Calculations on O4SiZn2 (space group Pbca) with an estimate of the branch point (r²SCAN) yield a height of the branch point above the valence-band top of 3.32 eV. Calculations on AuZr on amorphous HfO2 with r²SCAN with HSE06 band edges (remark: a learned potential made the glass; doubtful) yield a hole barrier of 4.25 eV.